Calculated properties

compound & symmetry & method & V/N [A^3/atom] \\
\hline
LiFeW3Cl12 & P312, #149 & r²SCAN+U+rVV10 & 22.6 \\
Sr2Eu2P2O & I4/mmm, #139 & r²SCAN+rVV10 & 25.0 \\
Tl4Cu2Fe4O9 & P-1, #2 & r2SCAN & 16.5 \\
ThTi2Si2C & Pmma & r2SCAN & 16.6 \\
Na2CuCoF6 & P-1, #2 & r2SCAN & 11.6 \\
AgCoF3 & R-3c & r²SCAN+U & 12.6 \\
SrPbO2 & R-3m, #166 & HSE06 & 17.4 \\
EuMg2NbN4 & Fmm2, #42 & r2SCAN & 13.4 \\